Calculated properties

formula	symmetry	case	method	result
GeSi₅	C2/m	+2% uniaxial strain along [010], other dimensions held	Tersoff (force field)	energy difference ΔE with respect to the unstrained lattice 4.402 meV per atom; σ (uniaxial, tension positive) 3.417 GPa
BiSb₃SeTe₅	Cm	+1.6% biaxial strain in the (010) plane	SevenNet-0+D3(BJ) (machine-learned potential)	mean atomic volume 31.6 Å^3/atom